PBE0@PBE gives cubic calcium zirconate (pressure: 3 GPa) a computed minimum direct band gap of 6.364 eV.
SevenNet-l3i5 (machine-learned potential) predicts that ordered Sc0.6In0.2Ga0.2N (R3m, No. 160) has an average volume per atom of 11.5 Å^3/atom.
DFT-PBEsol predicts that α-PbO2-type tin dioxide (+2% (010) biaxial strain) has a lowest zone-center optical phonon frequency (negative if imaginary) of 131.6 1/cm.
MACE-MPA-0 (machine-learned potential) gives ZrTa4C5 (R-3m, No. 166) (pressure: 15 GPa) an average volume per atom of 11.1 Å^3/atom.